Computed values

[harmonic transition-state theory on optB88-vdW//rev-vdW-DF2] the reaction Ru(EtCp)(dmpd)* → Ru(dmpd)* + (EtCp)* on Ru(10-11), dmpd: 2,4-dimethylpentadienyl (remark: the same calculation in rev-vdW-DF2 missed its lab check on barriers; a lower path, on which other bonds change too, may exist; DFT didn't follow the whole path): log10 of the forward rate coefficient in s⁻¹ at 200 °C = 0.3, log10 of the forward rate coefficient in s⁻¹ at 300 °C = 2.6, log10 of the forward rate coefficient in s⁻¹ at 400 °C = 4.3, log10 of the reverse rate constant in s⁻¹ at 300 °C, per site at unit coverages = -25.9, log10 γ at 300 °C, γ = reaction probability per gas-surface collision = -0.1
[LAK + Landauer transport] Mo at the symmetric Σ9 (221)[1-10] tilt GB in Ir (fcc), substituting for Ir, 2.25 solute atoms per nm² (remark: the same calculation in r2SCAN missed its lab check on pure metals' clean boundaries; may not be converged): ΔγGB (specific resistance change from the clean GB) = 0.119 fΩ m², specific resistance = 0.794 fΩ m², electron reflection coefficient R (mean) = 60.5 %, Landauer G/A = 0.7619 ×10¹⁵ S/m²
[one-shot HSE06 on r2SCAN+rVV10 orbitals and geometries] free-standing ZrO2 slab (parent phase: polar orthorhombic Pca21, orientation: (001), cation layers: 6), polar axis c, 1×2 cell, with 2 × (OH⁻ added on the positive face and H⁺ added on the negative face), doped with 2 Sc for Zr and 1 O vacancy per 53 Å² cell, dopants in the outermost cation layer at the polarization's negative face (remark: not checked against measurements; sensitive to the arrangement of H; the k-mesh can miss a band edge): ionisation potential at the positive polar surface = 7.30 eV, IE of the P⁻ face = 6.34 eV, electron affinity (EA) on the face with positive polarisation charge = 2.27 eV, electron affinity (negative polarization face) = 1.31 eV, theoretical band gap (counting any surface states) = 5.02 eV
[r2SCAN] ZnS in F-43m, No. 216, Li_Zn substitutional defect at a 30° Shockley partial with S core, Burgers vector 1/6⟨112⟩, line along ⟨110⟩, glide plane (111), core structure: glide set, unreconstructed, one defect per 15.2 Å of line: nearest-neighbour distance of Li in the bulk, charge state -1 = 2.36 angstrom, Löwdin atomic charge on Li in the bulk (q = -1) = 0.61 e
[HSE06 on r2SCAN geometries] amorphous In-Ga-Zn-O (In:Ga:Zn = 2:1:3), In atom (bonded to 5 O at 2.02 to 2.31 Å), defect-free, quenched sample 7 (remark: such values missed their lab check, which had only other elements; a learned potential made the glass): nuclear quadrupole interaction constant C_Q(¹¹⁵In) = -323 MHz
[r2SCAN on r2SCAN+rVV10 geometries] α-cristobalite SiO2 (101) with silanol number αOH = 4.9 nm⁻² (single silanols), surface O atom (bonded to Si, and to Ga of the adsorbate; 0.4 Å below the adsorbate-free surface's top heavy atom) beside the adsorbed product of the step O-GaMe2* + NH3 → O-GaMe(NH2)* + CH4 (earlier: GaMe3 binds at O-H and loses Me as CH4), coverage 0.61 per nm² (remark: the product may have lower forms): Bader charge on O in the ground state = -1.50 e, Bader charge on core-ionised O, counting the hole's positive charge = -0.85 e
[optB86b-vdW on r2SCAN geometries] Os in P63/mmc, Ir migration by the vacancy mechanism, on Os's site, paired with a vacancy of Os (remark: the same calculation in r2SCAN missed its lab check on differences between solutes): activation energy for diffusion including vacancy formation, thermal equilibrium vacancies = 6.24 eV, Q at fixed vacancy concentration = 2.93 eV
[optB88-vdW//rev-vdW-DF2] splitting of surface-bound NH3 into surface-bound NH2 and one H adatom on Mo(321) with C6H5C2H5 preadsorbed at an areal density of 1.2 nm⁻², 1.67 nm² cell, PhEt: ethylbenzene (remark: not checked against measurements): surface reaction energy ΔE, each adsorbate in its own cell = -1.45 eV